Calculated properties

[r²SCAN] Ti (P63/mmc), Ag migration by the vacancy mechanism, on Ti's site, paired with a vacancy of Ti: μ(Ag) in the lowest-energy state = 0.0 μ_B, relaxation volume in the lowest-energy state = -6.2 Å³, shortest Ag–Ti interatomic distance in the most stable configuration = 2.84 Å
[r²SCAN] nickel monoaluminide (NiAl) (Pm3̄m, #221), vacancy-mediated Ag diffusion, Ni-site substitutional–vacancy pair, vacancy also on the Ni site: Ag magnetic moment at the saddle point = 0.0 μ_B, defect relaxation volume in the saddle-point configuration = 11.8 Å³, nearest silver-aluminum distance at the transition state = 2.56 Å, nearest silver-nickel distance at the transition state = 2.77 Å
[r²SCAN] Zr (P63/mmc), Ag migration by the vacancy mechanism, on Zr's site, paired with a vacancy of Zr: μ(Ag) in the lowest-energy state = 0.01 μ_B, relaxation volume in the lowest-energy state = -17.3 Å³, shortest Ag–Zr interatomic distance in the most stable configuration = 3.11 Å
[r2SCAN+rVV10 on rescaled PBEsol geometries] nickel (Ni) (Fm3̄m, #225), silver impurity atom on the (111) facet, unreconstructed (557) slab with close-packed, square-faceted steps and 12.0 Å terraces, Ag embedded in the outermost layer on step-foot Ni sites at 7.3 Å intervals along the step: local magnetic moment on Ag = 0.0 μ_B
[r²SCAN] dititanium nitride (Ti₂N) (P4₂/mnm, #136), vacancy-mediated Ag diffusion, Ti-site substitutional–vacancy pair, vacancy also on the Ti site: Ag magnetic moment at the saddle point = 0.0 μ_B, defect relaxation volume in the saddle-point configuration = 1.8 Å³, nearest silver-nitrogen distance at the transition state = 2.20 Å, nearest silver-titanium distance at the transition state = 2.69 Å
[r²SCAN] amorphous Ti₃₇Al₂₇C₃₆ with one added Ag atom, relaxed from the largest voids, site-averaged (remark: a learned potential made the glass): local magnetic moment of Ag at the transition state of the lowest-barrier jump = 0.0 μ_B, nearest-neighbor distance of Ag at the saddle point of the lowest-barrier hop = 2.35 Å